* O vacancy in the vicinity of the a-SiO$_{2}$/a-HfO$_{2}$ interface (model no. 2), 5.4 Å into the amorphous HfO2 from interface 1, total charge 0, reaction: among the atoms of the O vacancy + H2, a step that breaks Hf-H, Hf-H, Hf-H and Hf-O and forms Hf-H, Hf-H, Hf-O, Hf-H and Hf-O: r2SCAN (remark: one path at one site in one model; not checked against measurements) ΔE = E$_{final}$ − E$_{initial}$ -0.02 eV